Q: What does vdW-DF-cx give for a neutral vacancy on the P sublattice (site 2 of 2) in Al6P2AsSb3 [P3m1, #156] (48-atom host supercell)?
A: The calculated energy separation between the highest filled and lowest empty states is 0.000 eV.

Q: What does r²SCAN give for the (100) surface of Ca2Cu2Ga [Immm] (4.2 Å film)?
A: The average nearest-neighbour interatomic distance is 2.609 Å, the vertical distance between the film's topmost and bottommost nuclei is 2.493 Å and the minimum atomic pair distance r_min is 2.354 Å.

Q: What does PET-OMat-S (machine-learned potential) give for a neutral N interstitial defect in NbIrCo4 [F-43m, #216] (24-atom supercell, referenced to the pure elements)?
A: The ΔE_f is 1.07 eV.

Task: estimate the PBEsol result for RhCo2Ni [P3m1, #156].
Answer: formation energy 0.06 eV atom⁻¹